First-principles data

TaSi (Cmcm, No. 63) by HISS => cell volume per atom 14.9 Å³ per atom
PdCaO3 (Cmcm, No. 63) by PBEsol => cell volume per atom 11.1 Å³ per atom
SnNiNb (F-43m, No. 216), external pressure of 4.5 GPa by LDA (remark: without LO-TO splitting) => top zone-centre optical mode 240 cm^-1
Sr3BaS4 (P4/mmm) by HSE06 => calculated band gap Eg 3.30 eV
GeTiO4 (Cc), +2% biaxial strain in the (100) plane, other dimensions held by evGW0@PBEsol => calculated Eg^dir 7.359 eV
Ti3RuCN3 (P4mm), on the lattice of Ti3NbCN3 by HSE06 => density of states N(E) averaged over approximately EF ± 0.2 eV 0.170 states/eV per atom
Hg4Na4TeSe3 (Cm, No. 8) by HSE06 (remark: doubtful: it includes the strain energy of another functional's geometry) => ΔE_mix vs. C2/m NaHgSe and C2/m NaHgTe 2.393 meV/atom
TiMo2S5Se (Cm, No. 8), constrained to the Hf2TiS5Se lattice by r2SCAN+rVV10 => density of states N(E) averaged over approximately EF ± 0.2 eV 0.343 states/eV per atom
NbW2B6 (R-3m) by optB88-vdW (remark: doubtful: the cell and its end members may not have kept one structure) => ΔE_mix vs. P6/mmm NbB2 and P6/mmm WB2 -16.92 meV/atom
NbNiSi2 (P4/nmm) by PBEsol (remark: without LO-TO splitting) => top zone-centre optical mode 393 cm^-1
ordered Mg0.5Zn0.5I (P63/mmc, No. 194), constrained to the MgHgI2 lattice by vdW-DF3-opt2 => calculated Eg^dir 2.263 eV
Cs5HBr3F (Cm, No. 8) by RS-DDH => calculated band gap Eg 5.75 eV
PdPtLu2 (Fm-3m, No. 225) by PET-OMAD-S (machine-learned potential) => E_f -1.10 eV per atom
MgPd2Ag (P4/mmm) by SevenNet-0 (machine-learned potential) (remark: doubtful: it relaxed to a cell whose proportions differ from the given one's by over 8%) => E_f -0.44 eV per atom
Pb2O3 (lead sesquioxide) (P21/c, No. 14), uniaxial strain ε = +1% along [100] by r2SCAN => longest Pb bond length in the first coordination shell 3.073 Å, average transverse strain -0.256 %
CdAs2 (I4122) by r2SCAN (remark: without LO-TO splitting) => top zone-centre optical mode 255 cm^-1